Task: estimate the r2SCAN result for NaSr$_3$TaS$_6$ (R$\bar{3}$c).
Answer: EFG tensor eigenvalue V$_{zz}$ for S 2.44 ×10²¹ V/m², (V$_{xx}$ − V$_{yy}$)/V$_{zz}$ at the S site 0.45, S quadrupolar coupling constant C$_Q$ (absolute value) 4.10 MHz and maximum sulfur nuclear quadrupole resonance (NQR) frequency 2.12 MHz

Task: estimate the r2SCAN+rVV10 result for Be$_2$(BO$_3$)(OH)·H$_2$O (P1).
Answer: EFG tensor eigenvalue V$_{zz}$ for B 2.60 ×10²¹ V/m², (V$_{xx}$ − V$_{yy}$)/V$_{zz}$ at the B site 0.01, B quadrupolar coupling constant C$_Q$ (absolute value) 2.56 MHz and maximum boron nuclear quadrupole resonance (NQR) frequency 1.28 MHz

Q: What does r2SCAN+U give for ZnVO$_3$ (Pnma)?
A: The EFG tensor eigenvalue V$_{zz}$ for Zn is -4.52 ×10²¹ V/m², the (V$_{xx}$ − V$_{yy}$)/V$_{zz}$ at the Zn site is 0.23, the Zn quadrupolar coupling constant C$_Q$ (absolute value) is 13.3 MHz, the maximum zinc nuclear quadrupole resonance (NQR) frequency is 3.96 MHz, the EFG tensor eigenvalue V$_{zz}$ for V is -1.55 ×10²¹ V/m² and the (V$_{xx}$ − V$_{yy}$)/V$_{zz}$ at the V site is 0.59.

Q: What does r2SCAN give for YAg$_3$Zn$_2$ (P6$_3$/mmc)?
A: The EFG tensor eigenvalue V$_{zz}$ for Y is -3.02 ×10²¹ V/m², the (V$_{xx}$ − V$_{yy}$)/V$_{zz}$ at the Y site is 0.00, the EFG tensor eigenvalue V$_{zz}$ for Zn is 3.94 ×10²¹ V/m², the (V$_{xx}$ − V$_{yy}$)/V$_{zz}$ at the Zn site is 0.00, the Zn quadrupolar coupling constant C$_Q$ (absolute value) is 11.6 MHz and the maximum zinc nuclear quadrupole resonance (NQR) frequency is 3.49 MHz.